First-principles data

Formula; Symmetry; Theory; Mean ε2 over 800–2500 nm (interband only, no Drude term)
BaAg6Au6; Immm, No. 71; r2SCAN meta-GGA; 44
Pd7AgGe2; I4/mmm, No. 139; r2SCAN meta-GGA; 39
Ba3Rh7P2; R-3m, No. 166; r2SCAN meta-GGA; 34
MoRh4Pt4; P1, No. 1; r2SCAN meta-GGA; 108
Sc3ZnN; Cmmm, No. 65; r2SCAN meta-GGA; 24
Y6SnAs2Se3; C2/m, No. 12; r²SCAN+rVV10; 4.7
BaBiAs; C2/m; r²SCAN+rVV10; 22
Fe3Ni4Al; I4/mmm; r2SCAN meta-GGA; 24
Ba5AuBi2O; P4/mmm; r²SCAN+rVV10; 3.1
Pt2AuZn2; P4/mbm, No. 127; r2SCAN meta-GGA; 27
BaIn2Sn2; I4/mmm, No. 139; r2SCAN meta-GGA; 11
La2Pd4AgP3; P-4m2, No. 115; r2SCAN meta-GGA; 22
TaV2Ga; P4/mmm, No. 123; r2SCAN meta-GGA; 29
BaPd3Ge; Imma, No. 74; r2SCAN meta-GGA; 18
Mg2CuAu8; Immm; r2SCAN meta-GGA; 50
Ni3RhSe4; P-43m; r2SCAN meta-GGA; 41